DFT results

HfTeCl2 (R3m); DD-r2SCANH; theoretical minimum direct band gap 2.546 eV
BaNbNO2 (P4mm, #99); TM; atomic volume 14.4 Å³ per atom
Hg3ZnTe4 (Pm); DFT-r2SCAN; average distance from Hg to its 4 nearest neighbors 2.838 angstrom
CoPd3Ni8 (C2/m, #12); PBEsol+DMFT; largest lasting magnetic moment of any d shell in the paramagnetic regime 1.782 μB; highest instantaneous on-site magnetic moment of the d electrons 1.950 μB